Computed values

[r²SCAN+rVV10] tetragonal MoO2(100) covered by Pt3Si(110): interfacial work of separation = 1.84 J m⁻², closest atomic contact across the interface = 1.65 Å, contact potential difference Φ(Pt3Si) − Φ(MoO2) = -0.781 eV
[r²SCAN+rVV10] Gd3GaO6(110) covered by YAg(100) (remark: this method failed a lab check: work of separation): interfacial work of separation = 1.86 J m⁻²
[r²SCAN+rVV10] Fd-3m MgSc2S4(100) on Cmcm InPO4(011): interfacial work of separation = 1.35 J m⁻², closest atomic contact across the interface = 1.91 Å, interface dipole = 0.826 eV
[r²SCAN+rVV10] AlP(110) covered by TaSe3(001) (remark: this method failed a lab check: work of separation): interfacial work of separation = 0.459 J m⁻²
[r²SCAN+rVV10] Ac(100) covered by PaAs(100): interfacial work of separation = 1.46 J m⁻², closest atomic contact across the interface = 3.26 Å, contact potential difference Φ(PaAs) − Φ(Ac) = 0.693 eV
[r²SCAN+rVV10] I4/mmm Cs2HgO2(001) on Fm-3m BaS(100): interfacial work of separation = 0.624 J m⁻², closest atomic contact across the interface = 2.82 Å, interface dipole = -2.58 eV
[r²SCAN+rVV10] Fe2O3(0001) covered by Cr2O3(0001): interfacial work of separation = 3.46 J m⁻², closest atomic contact across the interface = 2.04 Å, interface dipole = 0.760 eV
[r²SCAN+rVV10] Y6WO12(11-20) covered by Au(100), lattice match 2 (remark: this method failed a lab check: work of separation): interfacial work of separation = 0.959 J m⁻²
[r²SCAN+rVV10] HoAuSn(110) covered by PbZrO3(100): interfacial work of separation = 1.10 J m⁻², closest atomic contact across the interface = 2.06 Å, interface dipole = -0.631 eV
[r²SCAN+rVV10] GaS(0001) covered by Sr3P2O8(0001): interfacial work of separation = 0.276 J m⁻², closest atomic contact across the interface = 3.12 Å, interface dipole = -0.217 eV
[r²SCAN+rVV10] Ba2TiO4(10-1) covered by cubic ZnS(110): interfacial work of separation = 0.832 J m⁻², closest atomic contact across the interface = 1.93 Å, interface dipole = 1.55 eV
[r²SCAN+rVV10] MgTiO3(0001) covered by Mo2N(100) (remark: this method failed a lab check: work of separation): interfacial work of separation = 0.855 J m⁻²
[r²SCAN+rVV10] W5Si3(110) covered by Cr2AlC(0001): interfacial work of separation = 5.69 J m⁻², closest atomic contact across the interface = 2.49 Å, contact potential difference Φ(Cr2AlC) − Φ(W5Si3) = 0.0671 eV
[r²SCAN+rVV10] hexagonal CdSe(11-20) covered by Ag(111), lattice match 3 (remark: this method failed a lab check: work of separation): interfacial work of separation = 0.852 J m⁻²
[r²SCAN+rVV10] Cmcm NiB(010) on Pbam Ca2SnO4(111) (remark: this method failed a lab check: work of separation): interfacial work of separation = 1.04 J m⁻²
[r²SCAN+rVV10] AlGaAs2(100) [zincblende (110)] covered by Nb(110) (remark: this method failed a lab check: work of separation): interfacial work of separation = 2.57 J m⁻²
[r²SCAN+rVV10] Cmcm YSi(010) on Fm-3m Th(111): interfacial work of separation = 1.61 J m⁻², closest atomic contact across the interface = 3.21 Å, contact potential difference Φ(YSi) − Φ(Th) = -1.07 eV
[r²SCAN+rVV10] Pm-3m PaIr3(100) on P-6m2 WC(10-10): interfacial work of separation = 5.89 J m⁻², closest atomic contact across the interface = 2.14 Å, contact potential difference Φ(PaIr3) − Φ(WC) = -0.324 eV
[r²SCAN+rVV10] LaOF(100) covered by AlInP2(100) [zincblende (110)]: interfacial work of separation = 1.96 J m⁻², closest atomic contact across the interface = 1.78 Å, interface dipole = 2.81 eV
[r²SCAN+rVV10] hexagonal CuI(10-10) covered by SiC2N4(100): interfacial work of separation = 0.225 J m⁻², closest atomic contact across the interface = 1.87 Å, interface dipole = 1.10 eV
[r²SCAN+rVV10] SnO2(100)/Bi(0001) interface (remark: this method failed a lab check: a work of adhesion's change between two substrates): interfacial work of separation = 0.520 J m⁻², work of adhesion (limited to the metal's work of cohesion) = 0.517 J m⁻², contact angle θ = 48.4 deg
[r²SCAN+rVV10] hexagonal C(0001) covered by In(101): interfacial work of separation = 0.341 J m⁻², closest atomic contact across the interface = 3.63 Å, contact potential difference Φ(In) − Φ(C) = -0.333 eV
[r²SCAN+rVV10] PrAlO3(10-14) covered by Si(110): interfacial work of separation = 1.90 J m⁻², closest atomic contact across the interface = 1.76 Å, interface dipole = 1.61 eV
[r²SCAN+rVV10] I41/amd Sn(100) on P6/mmm YCo5(10-10), fit 2: interfacial work of separation = 2.60 J m⁻², closest atomic contact across the interface = 2.63 Å, contact potential difference Φ(Sn) − Φ(YCo5) = -0.751 eV
[r²SCAN+rVV10] AgAlTe2(110) covered by CrO2(100) (remark: this method failed a lab check: work of separation): interfacial work of separation = 0.993 J m⁻²
[r²SCAN+rVV10] GaAs(110) covered by DyNiSb(110): interfacial work of separation = 1.37 J m⁻², closest atomic contact across the interface = 2.39 Å, interface dipole = -0.946 eV
[r²SCAN+rVV10] NaCl(100) covered by LiC(101): interfacial work of separation = 0.421 J m⁻², closest atomic contact across the interface = 2.39 Å, interface dipole = 0.228 eV
[r²SCAN+rVV10] Bi2Se3O10(100) covered by Ir3Si(110) (remark: this method failed a lab check: work of separation): interfacial work of separation = 1.47 J m⁻²
[r²SCAN+rVV10] La2Pd2O5(100) covered by Bi2O2Te(112): interfacial work of separation = 1.38 J m⁻², closest atomic contact across the interface = 2.17 Å, interface dipole = 0.682 eV
[r²SCAN+rVV10] Pbcn FeAl3Si2(100) on P21/c ZrO2(110) (remark: this method failed a lab check: work of separation): interfacial work of separation = 1.56 J m⁻²
[r²SCAN+rVV10] P-3m1 CaMg2As2(10-11) on Pm-3m BaSnO3(100): interfacial work of separation = 1.89 J m⁻², closest atomic contact across the interface = 2.12 Å, interface dipole = -0.276 eV
[r²SCAN+rVV10] CuAl2(110) covered by TiSe2(0001): interfacial work of separation = 0.787 J m⁻², closest atomic contact across the interface = 2.44 Å, contact potential difference Φ(TiSe2) − Φ(CuAl2) = 1.03 eV